An In atom (bonded to 6 O; 2.61 Å from the defect) at interstitial H (charge +1; as a hydroxyl; nearest metals Zn at 2.5 Å, Ga at 2.6 Å, In at 2.6 Å, Zn at 2.9 Å and In at 3.1 Å) in amorphous InGaZnO<sub>4</sub> generated with a cooling rate of 270 K/ps was studied in r²SCAN (remark: such values missed their lab check, which had only other elements; a learned potential made the glass), where its quadrupole coupling C_Q of ¹¹⁵In equals -151 MHz and its field-gradient asymmetry η equals 0.53. An In atom (bonded to 6 O; 3.54 Å from the defect) at an O vacancy holding one H (charge -1; as H on metal; the missing O was bonded to 3 In; nearest metals In at 2.1 Å, In at 2.4 Å, In at 2.5 Å, In at 3.2 Å and In at 3.6 Å) in amorphous In2O3 was studied in LAK on r2SCAN geometries (remark: such values missed their lab check, which had only other elements; a learned potential made the glass; it may ionize in a larger cell; metals trap two of the electrons, and in HSE06 such forms are almost never as stable as charge +1; includes a lasting rearrangement of the glass), where its quadrupole coupling C_Q of ¹¹⁵In equals 100 MHz. An In atom (bonded to 5 O at 2.05 to 2.23 Å) in indium zinc oxide (amorphous, 1 In per 1 Zn) (pristine, quenched model 4) was studied in LAK on r2SCAN geometries (remark: such values missed their lab check, which had only other elements; a learned potential made the glass), where its quadrupole coupling C_Q of ¹¹⁵In equals 400 MHz. Within LAK on r2SCAN geometries, an In atom (bonded to 6 O at 2.11 to 2.30 Å) (the lower in coupling of 2 such) in non-crystalline In–Ga–Zn oxide with [In]:[Ga]:[Zn] = 10:1:1 (pristine, quenched model 3) (remark: such values missed their lab check, which had only other elements; a learned potential made the glass) is found to have a quadrupole coupling C_Q of ¹¹⁵In of 111 MHz.